Calculated properties

When B2 RhAl in Pm-3m is calculated with r2SCANh, the a is 2.968 angstrom. When it is measured, a = 2.986 Å (CsCl type). We ran BLYP on TiN (remark: the same as its TO mode, since it is a metal in this method) and found that its LO phonon frequency at Γ is 469 cm^-1. When EuCdGeSe4 in Ama2 is calculated with PBEsol, the atomic volume is 26.0 Å^3/atom. When half-Heusler ErPdBi is calculated with BEEF-vdW, the aggregate shear modulus is 34.5 GPa, the orientation-averaged Young's modulus is 89.7 GPa, the orientation-averaged Poisson's ratio is 0.302, the elastic stiffness constant C11 is 116 GPa, the elastic stiffness constant C12 is 55.3 GPa and the elastic stiffness constant C13 is 55.3 GPa. Experiment gives it a Young's modulus of 110 GPa (half-Heusler, polycrystal, PEM).